GaAlNAs in No. 160 was studied in vdW-DF-cx, where its average DOS within approximately ±0.2 eV of the Fermi level equals 0.225 states/eV per atom.
Within PBEsol, TiNiSi4 in No. 166 is found to have an average DOS within approximately ±0.2 eV of the Fermi level of 0.340 states/eV per atom.